HfTaIr6 (P4/mmm, no. 123); DFT (PBE); cell volume per atom: 15.3 Å³/atom